Computed values

[rVV10] Hf3VS8 [P-3m1], (0001) biaxial strain, ε = +1%: magnetic moment per atom = 0.08 μ_B/atom
[PBE] In4GaP4As [Cm]: effective mass of electrons = 0.04 m₀